| Compound | Symmetry | System | Method | Remark | Result |
|---|---|---|---|---|---|
| zinc-blende InP | F-43m | B on In's site, neutral, 1e20 defects/cm³ | HSE06 (partly with r2SCAN force constants) + T-matrix and Boltzmann transport | the same calculation in r2SCAN missed its lab check | average mass-only phonon-defect scattering rate at 0.5 THz 0.035 ns⁻¹; average mass-only phonon-defect scattering rate at 1 THz 0.60 ns⁻¹; average mass-only phonon-defect scattering rate at 1.5 THz 3.5 ns⁻¹; average mass-only phonon-defect scattering rate at 2 THz 14 ns⁻¹; average mass-only phonon-defect scattering rate at 3 THz 72 ns⁻¹ |
| Y-substituted anatase TiO₂ with 4 Y on the Ti sublattice and 2 vacancies on the O sublattice per 8 f.u. | - | most stable of the configurations tested, unstressed | DFT-PBEsol | the same calculation in r2SCAN+rVV10 missed its lab check; the rutile cell is probably only metastable; the anatase cell is probably only metastable; the anatase cell is partly reconstructed; these methods wrongly put other TiO2 phases below rutile | total energy referenced to the rutile polymorph -240.4 meV per formula unit |